Calculated properties

[r2SCAN] Zr2VPd intermetallic (P4/mmm): plasma energy ħω_p = 3.03 eV, RMS Fermi velocity = 2.88 ×10⁵ m/s, ρλ = 16.3 ×10⁻¹⁶ Ω m², smallest intraband plasma frequency = 2.60 eV, maximum plasma frequency = 3.23 eV, resistivity–mean free path product along the best axis = 14.3 ×10⁻¹⁶ Ω m²
[r2SCAN] NbCo4Ni intermetallic (F-43m): plasma energy ħω_p = 3.63 eV, RMS Fermi velocity = 2.28 ×10⁵ m/s, ρλ = 9.82 ×10⁻¹⁶ Ω m², transport spin polarisation = 23 %
[r2SCAN] SrMg5Ir2 intermetallic (Immm): plasma energy ħω_p = 4.26 eV, RMS Fermi velocity = 6.56 ×10⁵ m/s, ρλ = 19.2 ×10⁻¹⁶ Ω m², smallest intraband plasma frequency = 3.95 eV, maximum plasma frequency = 4.50 eV, resistivity–mean free path product along the best axis = 16.5 ×10⁻¹⁶ Ω m²
[r2SCAN] Ti4Mo3Rh intermetallic (Pmmm): plasma energy ħω_p = 5.88 eV, RMS Fermi velocity = 4.18 ×10⁵ m/s, ρλ = 6.64 ×10⁻¹⁶ Ω m², smallest intraband plasma frequency = 4.73 eV, maximum plasma frequency = 7.13 eV, resistivity–mean free path product along the best axis = 4.58 ×10⁻¹⁶ Ω m²
[r2SCAN] BaPdAuGa2 intermetallic (P4/nmm): plasma energy ħω_p = 4.31 eV, RMS Fermi velocity = 5.17 ×10⁵ m/s, ρλ = 14.9 ×10⁻¹⁶ Ω m², smallest intraband plasma frequency = 3.25 eV, maximum plasma frequency = 4.75 eV, resistivity–mean free path product along the best axis = 12.1 ×10⁻¹⁶ Ω m²
[r2SCAN] TiWMn2 intermetallic (Fm-3m): plasma energy ħω_p = 3.66 eV, RMS Fermi velocity = 5.13 ×10⁵ m/s, ρλ = 20.3 ×10⁻¹⁶ Ω m²
[r2SCAN] Ba2Pd6SbAs (R-3m): plasma energy ħω_p = 2.74 eV, RMS Fermi velocity = 3.48 ×10⁵ m/s, ρλ = 24.9 ×10⁻¹⁶ Ω m², smallest intraband plasma frequency = 2.13 eV, maximum plasma frequency = 3.00 eV, resistivity–mean free path product along the best axis = 21.5 ×10⁻¹⁶ Ω m²
[r2SCAN] MoPd9Cu2 intermetallic (P4/mmm): plasma energy ħω_p = 3.61 eV, RMS Fermi velocity = 2.86 ×10⁵ m/s, ρλ = 12.6 ×10⁻¹⁶ Ω m², smallest intraband plasma frequency = 3.23 eV, maximum plasma frequency = 3.79 eV, resistivity–mean free path product along the best axis = 12.2 ×10⁻¹⁶ Ω m²
[r2SCAN+rVV10] CaIn4SnSe8 (calcium indium tin selenide) (R3m): plasma energy ħω_p = 1.80 eV, RMS Fermi velocity = 3.38 ×10⁵ m/s, ρλ = 65.3 ×10⁻¹⁶ Ω m², smallest intraband plasma frequency = 1.67 eV, maximum plasma frequency = 2.04 eV, resistivity–mean free path product along the best axis = 53.1 ×10⁻¹⁶ Ω m²
[r2SCAN+rVV10] Ta2PtSe6 (tantalum platinum selenide) (C2/m): plasma energy ħω_p = 2.07 eV, RMS Fermi velocity = 5.01 ×10⁵ m/s, ρλ = 60.8 ×10⁻¹⁶ Ω m², smallest intraband plasma frequency = 0.31 eV, maximum plasma frequency = 3.46 eV, resistivity–mean free path product along the best axis = 22.4 ×10⁻¹⁶ Ω m²
[r2SCAN] Ba2Pd4AuSn3 (P-4m2): plasma energy ħω_p = 4.23 eV, RMS Fermi velocity = 5.60 ×10⁵ m/s, ρλ = 16.1 ×10⁻¹⁶ Ω m², smallest intraband plasma frequency = 2.71 eV, maximum plasma frequency = 4.82 eV, resistivity–mean free path product along the best axis = 12.5 ×10⁻¹⁶ Ω m²
[r2SCAN] CaRhAsO6 (P-31c): plasma energy ħω_p = 0.46 eV, RMS Fermi velocity = 1.01 ×10⁵ m/s, ρλ = 292 ×10⁻¹⁶ Ω m², smallest intraband plasma frequency = 0.15 eV, maximum plasma frequency = 0.56 eV, resistivity–mean free path product along the best axis = 212 ×10⁻¹⁶ Ω m²
[r2SCAN] Cu5Ge2S7 (Cc): plasma energy ħω_p = 1.49 eV, RMS Fermi velocity = 1.88 ×10⁵ m/s, ρλ = 46.5 ×10⁻¹⁶ Ω m², smallest intraband plasma frequency = 1.37 eV, maximum plasma frequency = 1.58 eV, resistivity–mean free path product along the best axis = 42.9 ×10⁻¹⁶ Ω m²
[r2SCAN] HfTi4Rh intermetallic (C2/m): plasma energy ħω_p = 3.04 eV, RMS Fermi velocity = 2.80 ×10⁵ m/s, ρλ = 16.3 ×10⁻¹⁶ Ω m², smallest intraband plasma frequency = 2.41 eV, maximum plasma frequency = 3.49 eV, resistivity–mean free path product along the best axis = 13.3 ×10⁻¹⁶ Ω m²
[r2SCAN] LaNiAs (lanthanum nickel arsenide) (I4_1md): plasma energy ħω_p = 1.84 eV, RMS Fermi velocity = 2.16 ×10⁵ m/s, ρλ = 34.7 ×10⁻¹⁶ Ω m², smallest intraband plasma frequency = 1.35 eV, maximum plasma frequency = 2.04 eV, resistivity–mean free path product along the best axis = 27.9 ×10⁻¹⁶ Ω m²
[r2SCAN] Sc4MgIn5 intermetallic (P4/mmm): plasma energy ħω_p = 4.02 eV, RMS Fermi velocity = 4.77 ×10⁵ m/s, ρλ = 16.4 ×10⁻¹⁶ Ω m², smallest intraband plasma frequency = 3.52 eV, maximum plasma frequency = 4.24 eV, resistivity–mean free path product along the best axis = 14.7 ×10⁻¹⁶ Ω m²
[r2SCAN+U] Bi2CuIrO8 (Cmmm): plasma energy ħω_p = 1.89 eV, RMS Fermi velocity = 3.11 ×10⁵ m/s, ρλ = 45.4 ×10⁻¹⁶ Ω m², smallest intraband plasma frequency = 1.85 eV, maximum plasma frequency = 1.94 eV, resistivity–mean free path product along the best axis = 43.6 ×10⁻¹⁶ Ω m²
[r2SCAN] Ba2Ni7P4 (barium nickel phosphide) (Pmn2_1): plasma energy ħω_p = 1.96 eV, RMS Fermi velocity = 1.85 ×10⁵ m/s, ρλ = 26.0 ×10⁻¹⁶ Ω m², smallest intraband plasma frequency = 1.47 eV, maximum plasma frequency = 2.53 eV, resistivity–mean free path product along the best axis = 16.8 ×10⁻¹⁶ Ω m²
[r2SCAN] Ni6Si2P (P-62m): plasma energy ħω_p = 4.02 eV, RMS Fermi velocity = 5.65 ×10⁵ m/s, ρλ = 18.0 ×10⁻¹⁶ Ω m², smallest intraband plasma frequency = 3.68 eV, maximum plasma frequency = 4.18 eV, resistivity–mean free path product along the best axis = 16.1 ×10⁻¹⁶ Ω m²
[r2SCAN] La4Pd12Ga (Im-3m): plasma energy ħω_p = 3.21 eV, RMS Fermi velocity = 5.40 ×10⁵ m/s, ρλ = 31.6 ×10⁻¹⁶ Ω m²
[r2SCAN] Nb12Au3Al intermetallic (Pmmm): plasma energy ħω_p = 2.41 eV, RMS Fermi velocity = 1.69 ×10⁵ m/s, ρλ = 16.2 ×10⁻¹⁶ Ω m², smallest intraband plasma frequency = 1.99 eV, maximum plasma frequency = 2.74 eV, resistivity–mean free path product along the best axis = 13.4 ×10⁻¹⁶ Ω m²
[r2SCAN] NdHg (Pm-3m): plasma energy ħω_p = 4.66 eV, RMS Fermi velocity = 4.44 ×10⁵ m/s, ρλ = 12.6 ×10⁻¹⁶ Ω m², transport spin polarisation = -19 %
[r2SCAN] Cr2Rh9Zn intermetallic (P4/mmm): plasma energy ħω_p = 4.10 eV, RMS Fermi velocity = 2.82 ×10⁵ m/s, ρλ = 9.17 ×10⁻¹⁶ Ω m², smallest intraband plasma frequency = 2.96 eV, maximum plasma frequency = 4.57 eV, resistivity–mean free path product along the best axis = 7.60 ×10⁻¹⁶ Ω m²
[r2SCAN] Sc5Ag intermetallic (Cm): plasma energy ħω_p = 1.86 eV, RMS Fermi velocity = 2.18 ×10⁵ m/s, ρλ = 33.9 ×10⁻¹⁶ Ω m², smallest intraband plasma frequency = 0.85 eV, maximum plasma frequency = 2.75 eV, resistivity–mean free path product along the best axis = 16.8 ×10⁻¹⁶ Ω m²
[r2SCAN] Zr4CuC2N (R-3m): plasma energy ħω_p = 3.28 eV, RMS Fermi velocity = 3.46 ×10⁵ m/s, ρλ = 17.2 ×10⁻¹⁶ Ω m², smallest intraband plasma frequency = 3.15 eV, maximum plasma frequency = 3.35 eV, resistivity–mean free path product along the best axis = 16.4 ×10⁻¹⁶ Ω m²
[r2SCAN] Ta2Ni9Ag intermetallic (P4/mmm): plasma energy ħω_p = 2.64 eV, RMS Fermi velocity = 3.63 ×10⁵ m/s, ρλ = 27.5 ×10⁻¹⁶ Ω m², smallest intraband plasma frequency = 1.90 eV, maximum plasma frequency = 2.94 eV, resistivity–mean free path product along the best axis = 21.7 ×10⁻¹⁶ Ω m²
[r2SCAN] Zr4ReZn3 intermetallic (P4/mmm): plasma energy ħω_p = 2.77 eV, RMS Fermi velocity = 3.73 ×10⁵ m/s, ρλ = 25.0 ×10⁻¹⁶ Ω m², smallest intraband plasma frequency = 1.69 eV, maximum plasma frequency = 3.18 eV, resistivity–mean free path product along the best axis = 19.5 ×10⁻¹⁶ Ω m²
[r2SCAN] ScIn2 (Pnma): plasma energy ħω_p = 3.46 eV, RMS Fermi velocity = 3.90 ×10⁵ m/s, ρλ = 17.6 ×10⁻¹⁶ Ω m², smallest intraband plasma frequency = 2.86 eV, maximum plasma frequency = 3.77 eV, resistivity–mean free path product along the best axis = 14.8 ×10⁻¹⁶ Ω m²
[r2SCAN] GdPt3 intermetallic (Pm-3m): plasma energy ħω_p = 4.80 eV, RMS Fermi velocity = 4.73 ×10⁵ m/s, ρλ = 11.6 ×10⁻¹⁶ Ω m²
[r2SCAN] Ti3MnCo2 intermetallic (P4/mmm): plasma energy ħω_p = 4.06 eV, RMS Fermi velocity = 4.35 ×10⁵ m/s, ρλ = 13.5 ×10⁻¹⁶ Ω m², smallest intraband plasma frequency = 3.90 eV, maximum plasma frequency = 4.38 eV, resistivity–mean free path product along the best axis = 11.3 ×10⁻¹⁶ Ω m²
[r2SCAN] YZrCo4 intermetallic (F-43m): plasma energy ħω_p = 3.36 eV, RMS Fermi velocity = 3.14 ×10⁵ m/s, ρλ = 15.5 ×10⁻¹⁶ Ω m², transport spin polarisation = 43 %
[r2SCAN] PtIn4Ga intermetallic (I4_1/amd): plasma energy ħω_p = 6.02 eV, RMS Fermi velocity = 10.1 ×10⁵ m/s, ρλ = 14.6 ×10⁻¹⁶ Ω m²